Calculated properties

DFT-HSE06 predicts that IrRhMo₄WTa [Pmm2, orthorhombic] has a density of states within about 0.2 eV of the Fermi level of 0.774 states/eV per atom. MS-PBEl predicts that SnAlPd [R3m, rhombohedral] has a density of states within about 0.2 eV of the Fermi level of 0.393 states/eV per atom and a mean Fermi velocity of 7.213 10⁵ m/s. DFT-r2SCAN gives MgTaPtAu [P4mm] a density of states within about 0.2 eV of the Fermi level of 0.523 states/eV per atom and a mean Fermi velocity of 5.652 10⁵ m/s. DFT-r2SCAN predicts that TaP [Cmcm, orthorhombic] (under biaxial strain of -2% in the (001) plane) has a density of states within about 0.2 eV of the Fermi level of 0.384 states/eV per atom, a mean Fermi velocity of 4.922 10⁵ m/s, an energy relative to the unstrained cell of 13.91 meV/atom and a mean in-plane stress, positive in tension of -7.696 GPa. DFT-r2SCAN gives cubic perovskite PbBaO₃ a density of states within about 0.2 eV of the Fermi level of 0.227 states/eV per atom. HSEsol predicts that Al₄Ni₂CoTi [P4/mmm, tetragonal] has a density of states within about 0.2 eV of the Fermi level of 0.252 states/eV per atom. r2SCAN+SOC predicts that PbCuLa [P6₃mc, hexagonal] (under biaxial strain of -0.75% in the (101̄0) plane) has a density of states within about 0.2 eV of the Fermi level of 0.186 states/eV per atom. LAK gives PbYBa [I4/mmm, tetragonal] a density of states within about 0.2 eV of the Fermi level of 0.362 states/eV per atom. PBEsol+SOC predicts that CuBaSeO₆ [P312, trigonal] has a density of states within about 0.2 eV of the Fermi level of 0.569 states/eV per atom. DFT-PBEsol gives SnIn₄Ni₃ [P4mm, tetragonal] (remark: doubtful) a density of states within about 0.2 eV of the Fermi level of 0.430 states/eV per atom. SCAN+rVV10 gives SiTe₃ [P4/mmm, tetragonal] (remark: doubtful) a density of states within about 0.2 eV of the Fermi level of 0.468 states/eV per atom and a mean Fermi velocity of 9.784 10⁵ m/s. DFT-PBEsol predicts that Cr2Mn3Al [P4/mmm] (at 7.5 GPa) has a density of states within about 0.2 eV of the Fermi level of 0.687 states/eV per atom. vdW-DF-cx gives Cd₂Ag₅ [P1̄, triclinic] a density of states within about 0.2 eV of the Fermi level of 0.289 states/eV per atom. rSCAN gives Pt5NiPdSi2 [I-4m2] (+1% biaxial strain in the (001) plane) a density of states within about 0.2 eV of the Fermi level of 0.645 states/eV per atom. DFT-r2SCAN gives Ti6O [P-31m] (+1% uniaxial strain along [0001]) a density of states within about 0.2 eV of the Fermi level of 0.705 states/eV per atom, an energy relative to the unstrained cell of 1.287 meV/atom and a uniaxial stress, positive in tension of 2.472 GPa. HSEsol gives Ti₂C [P3̄m1, trigonal] a density of states within about 0.2 eV of the Fermi level of 0.412 states/eV per atom and a mean Fermi velocity of 4.022 10⁵ m/s.